* tetragonal MgZn4Se2Te3 [I-4m2], in the MgCd4Se2Te3 lattice: GGA-PBEsol calculated band gap 0.62 eV
* tetragonal ordered Ge0.25Si0.75 [I-42d], ε_[100] = +1.5%, uniaxial: HSE06 calculated band gap 1.00 eV
* monoclinic Sc6Bi2SbS3 [C2/m]: r2SCAN+D3(BJ)-ATM+SOC calculated band gap 0.00 eV
* trigonal BaLaZn2Si2 [P-3m1], (0001) in-plane biaxial strain of +2%, no out-of-plane cell relaxation: HSE06 calculated band gap 0.00 eV
* LuTaN2O [Pmc21], on the lattice of LaTaN2O: r²SCAN calculated band gap 1.78 eV
* In3Al2As4Sb [R3m], on the lattice of Ga3Al2As4Sb: HSE06 calculated band gap 0.41 eV
* cubic NbIr7 [Fm-3m], in the ZrIr7 lattice: HSE06 calculated band gap 0.00 eV
* orthorhombic beryllium silicon nitride, +1.6% (001) biaxial strain: evGW0@r2SCAN calculated band gap 7.07 eV
* tetragonal CaCu2Zn2B [P4/mmm], in the CaRu2Zn2B lattice: HSE06 calculated band gap 0.00 eV
* tetragonal Cs2SnCl2Br2 [I4/mmm]: mBEEF calculated band gap 1.96 eV
* monoclinic SnSeTe [C2/m], in the PtSeTe lattice: rev-vdW-DF2 calculated band gap 0.00 eV
* TaIr5 [P2/m]: HSE06 calculated band gap 0.00 eV